With MS2, we obtain for H6Mg2Ru (No. 225) (at 3 GPa) a CBM effective mass of 0.75 m₀.
Calculations on Pb2Sn2HgS5 (Cm) (+1.5% biaxial strain in the (001) plane) with r2SCAN yield a CBM effective mass of 0.33 m₀.
Calculations on InGaMgS4 (R3m) with PBEsol yield a CBM effective mass of 0.20 m₀.
With TASK, we obtain for Ga2Al2NP3 (Cm) (+2% biaxial strain in the (100) plane) a CBM effective mass of 0.34 m₀.
Calculations on PdS5 (C2/m) with WC (remark: doubtful: the gap is so narrow that the bands may be inverted) yield a CBM effective mass of 0.28 m₀.
With r2SCAN+D3(BJ), we obtain for CH3F (No. 14) a CBM effective mass of 1.04 m₀.
Calculations on O6Pb3Se (No. 148) with WC yield a CBM effective mass of 0.44 m₀.
With vdW-DF-cx, we obtain for Ta3NbO10 (Cm) (-1.6% biaxial strain in the (001) plane) a CBM effective mass of 0.70 m₀.